GaInZnO4 (space group R3m), chemically ordered configuration by DFT-PBEsol -> minimum principal value of the onsite force-constant tensor Φii of the indium atom 9.7 eV/Å²